First-principles data

## Ru [P63/mmc], cleavage through a sheet of Pd on Ru sites in the (0001) plane, 3.95 Pd per nm² or 1 per 4 primitive cells of the plane, neutral cell, cut between atomic planes 2.13 Å apart
r2SCAN+rVV10 on r2SCAN geometries results
remark: not checked against measurements
W_sep(with Pd) − W_sep(pure) per Pd atom for rigid cleavage: -0.97 eV
ideal cleavage strength (rigid separation, estimated at the opening where the r2SCAN stress peaks): 38.7 GPa
relative shift of the maximum traction from the pure-crystal value, estimated at the opening of maximum traction in r2SCAN: -8.0 %